Within MVS, a Nb₂Fe₂O₇(010) slab (C2/m) (8.1 Å film) is found to have an electron affinity of 3.9 eV.

Within hybrid DFT (HSE06), a Pt₂Hf(001) slab (I4/mmm) (13.0 Å film) is found to have a work function of 4.7 eV.

PdFe₂Ti₃ (P4/mmm) was studied in DFT-PBEsol, where its energy of formation equals -0.5 eV per atom.

Within r2SCAN+D4, a GaCaLiN₂(010) slab (P2₁/c) (10.3 Å film) is found to have a surface energy of 1.6 J/m².

Within hybrid DFT (HSE06), a neutral Pt vacancy (site 3 of 4) in Zr2NbPt9 (P4/mmm) (24-atom cell, from the pure elements) (remark: doubtful: it includes the strain energy of another functional's geometry) is found to have a defect formation energy of 2.5 eV.

a CoSc₂Mg₂(001) slab (I4/mmm) (10.0 Å film) was studied in DFT-PBEsol, where its density of states within about 0.2 eV of the Fermi level equals 0.732 states/eV per atom, its spin polarisation near the Fermi level equals 2.64 % and its largest spin moment on one atom equals 0.523 μB.

Within OFR2, a neutral vacancy on the iridium sublattice in Al₆IrLa (P4/mmm) (32-atom cell) is found to have a density of states within about 0.4 eV of the Fermi level of 0.322 states/eV per atom.

Within hybrid DFT (HSE06), a neutral vacancy on the vanadium sublattice in MnV₃ (Pm3̄n) (32-atom cell) is found to have a density of states within about 0.4 eV of the Fermi level of 0.716 states/eV per atom.